HfRu4Zn2Ge in P4/mmm | r2SCAN-L | calculated band gap: 0.0 eV
monoclinic LaAlSeS in Pm, (001) in-plane biaxial strain of +0.8% | HISS | volume per atom: 24 Å^3/atom